According to DFT (PBEsol), V<sub>5</sub>Ge<sub>3</sub> in P6<sub>3</sub>/mcm (-3% equibiaxial strain in (0001)) has a N(E) within ~0.4 eV of E<sub>F</sub> of 0.920 states/eV per atom, a spin polarisation near the Fermi level of -2.01 %, a largest on-site spin moment of 0.219 μB, a strain-induced change in total energy of 36.37 meV atom⁻¹ and an average in-plane normal stress (+ tensile, − compressive) of -14.82 GPa. At the r2SCAN meta-GGA level, orthorhombic-I hafnium(IV) oxide (strained +3% in shear between [001] and [010]) shows an electron effective mass m* of 1.20 mₑ.